Calculated properties

At the HSE06 level, a pair made of Ga at a substitutional site and the Fe interstitial in elemental silicon-I (energetically preferred configuration in each charge state) shows a change in formation energy at a hydrostatic volume change of -1.5% (charge +1, Fermi level at the valence band top) of 94 meV, a change in formation energy at a hydrostatic volume change of +1.5% (charge +1, Fermi level at the valence band top) of -91 meV, a change in formation energy at -2% biaxial strain in the (001) plane in the most favourable orientation (charge +1, Fermi level at the valence band top) of 241 meV, a change in formation energy at +2% biaxial strain in the (001) plane in the most favourable orientation (charge +1, Fermi level at the valence band top) of 6 meV, a change in formation energy at -1% strain under uniaxial stress along [110] in the most favourable orientation (charge +1, Fermi level at the valence band top) of 97 meV and a change in formation energy at +1% strain under uniaxial stress along [110] in the most favourable orientation (charge +1, Fermi level at the valence band top) of -6 meV.
According to HSE06, a pair made of O-site C and Hf-site Y in monoclinic hafnium dioxide (energetically preferred configuration in each charge state) (remark: not checked against measurements) has a change in formation energy at a hydrostatic volume change of -1.5% (charge +3, Fermi level at the valence band top) of 129 meV, a change in formation energy at a hydrostatic volume change of +1.5% (charge +3, Fermi level at the valence band top) of -193 meV, a change in formation energy at +2% biaxial strain in the (001) plane (charge +3, Fermi level at the valence band top) of -543 meV, a change in formation energy at -1% strain under uniaxial stress along [100] (charge +3, Fermi level at the valence band top) of -4 meV and a change in formation energy at +1% strain under uniaxial stress along [100] (charge +3, Fermi level at the valence band top) of -19 meV.
According to HSE06, Ga on Si's site next to Sn on Si's site in α-quartz SiO2 in P3221 (in its lowest form at each charge) (remark: the supercell may bias an open shell's anisotropy; not checked against measurements) has a change in formation energy at a hydrostatic volume change of -1.5% (charge 0) of 58 meV, a change in formation energy at a hydrostatic volume change of +1.5% (charge 0) of -52 meV, a change in formation energy at -2% biaxial strain in the (001) plane (charge 0) of 153 meV, a change in formation energy at +2% biaxial strain in the (001) plane (charge 0) of -144 meV, a change in formation energy at -1% strain under uniaxial stress along [100] in the most favourable orientation (charge 0) of 20 meV and a change in formation energy at +1% strain under uniaxial stress along [100] in the most favourable orientation (charge 0) of -58 meV.
According to HSE06, Cd on Ga's site next to Mn on Ga's site in wurtzite GaN in P63mc (in its lowest form at each charge) (remark: not checked against measurements) has a change in formation energy at a hydrostatic volume change of -1.5% (charge +1, Fermi level at the valence band top) of 123 meV, a change in formation energy at a hydrostatic volume change of +1.5% (charge +1, Fermi level at the valence band top) of -122 meV, a change in formation energy at -2% biaxial strain in the (001) plane (charge +1, Fermi level at the valence band top) of 284 meV, a change in formation energy at +2% biaxial strain in the (001) plane (charge +1, Fermi level at the valence band top) of -187 meV, a change in formation energy at -1% strain under uniaxial stress along [100] in the most favourable orientation (charge +1, Fermi level at the valence band top) of 86 meV and a change in formation energy at +1% strain under uniaxial stress along [100] in the most favourable orientation (charge +1, Fermi level at the valence band top) of -19 meV.
At the HSE06 level, a pair made of Al-site Hf and Al-site Hf in theta-aluminium oxide (energetically preferred configuration in each charge state) (remark: not checked against measurements) shows a change in formation energy at a hydrostatic volume change of -1.5% (charge 0) of 403 meV, a change in formation energy at a hydrostatic volume change of +1.5% (charge 0) of -400 meV, a change in formation energy at -2% biaxial strain in the (001) plane (charge 0) of 846 meV, a change in formation energy at +2% biaxial strain in the (001) plane (charge 0) of -882 meV, a change in formation energy at -1% strain under uniaxial stress along [100] (charge 0) of 48 meV and a change in formation energy at +1% strain under uniaxial stress along [100] (charge 0) of -52 meV.